Calculated properties

When Pt4Ni2TaSc (Pmm2, No. 25) is calculated with r2SCAN, the electronic DOS at the Fermi energy is 0.54 per eV per atom. When Ir5MoTi6 (Cmmm, No. 65) is calculated with r2SCAN, the electronic DOS at the Fermi energy is 0.63 per eV per atom. When CoHfBN (P4/nmm, No. 129) is calculated with r2SCAN, the electronic DOS at the Fermi energy is 0.47 per eV per atom. When In3Pt12Zr (P4/mmm, No. 123) is calculated with r2SCAN, the electronic DOS at the Fermi energy is 0.64 per eV per atom. We ran r2SCAN on Zn3Cr4Ta2N3 (C2/c, No. 15) and found that its electronic DOS at the Fermi energy is 0.37 per eV per atom. We ran r2SCAN on GaZn3Ba2 (Cm, No. 8) and found that its electronic DOS at the Fermi energy is 0.45 per eV per atom. When titanium (Ti) (P6/mmm, No. 191) is calculated with r2SCAN, the electronic DOS at the Fermi energy is 0.74 per eV per atom. We ran r2SCAN on beta-niobium subnitride (P-31m, No. 162) and found that its electronic DOS at the Fermi energy is 0.37 per eV per atom. We ran r2SCAN on Pt2Rh2La5 (Cmce, No. 64) and found that its electronic DOS at the Fermi energy is 0.51 per eV per atom. We ran r2SCAN+rVV10 on NiNbTeSe (Pmna, No. 53) and found that its electronic DOS at the Fermi energy is 0.42 per eV per atom. When Sr4Ag3Au (Pmm2) is calculated with r2SCAN, the electronic DOS at the Fermi energy is 0.61 per eV per atom. We ran r2SCAN on In4Pt4Y3 (Immm, No. 71) and found that its electronic DOS at the Fermi energy is 0.52 per eV per atom. We ran r2SCAN on Ti3CrIr12 (P4/mmm) and found that its electronic DOS at the Fermi energy is 0.61 per eV per atom. When Ir2InGa2 (P4/mbm) is calculated with r2SCAN, the electronic DOS at the Fermi energy is 0.25 per eV per atom. When Ga5CuBa2 (Cmcm, No. 63) is calculated with r2SCAN, the electronic DOS at the Fermi energy is 0.39 per eV per atom. We ran r2SCAN+rVV10 on La4AsSe3 (I4/mmm, No. 139) and found that its electronic DOS at the Fermi energy is 0.50 per eV per atom.